When MoO2Cl2 adsorbed on chlorinated monoclinic HfO2(-111), with 2.3 terminal Cl and 6.9 bridging Cl per nm² (1.31 nm² cell) is calculated with transition-state theory on r²SCAN+rVV10 (remark: not checked against measurements; includes the strain of a crowded layer), the 150 °C rate constant for desorption as the intact molecule, as log10(k/s⁻¹) is 12.2.

We ran transition-state theory on optB88-vdW//r²SCAN+rVV10 on Mo(CO)6 adsorbed on Si(100)-(2×1) with one Si–NH₂ and one Si–H per dimer and all Si–NH₂ sites along the same edge of the row (supercell area of 1.18 nm²) (remark: not checked against measurements) and found that its 150 °C rate constant for desorption as the intact molecule, as log10(k/s⁻¹) is 10.9, its 250 °C rate constant for desorption as the intact molecule, as log10(k/s⁻¹) is 12.1 and its 350 °C rate constant for desorption as the intact molecule, as log10(k/s⁻¹) is 12.9.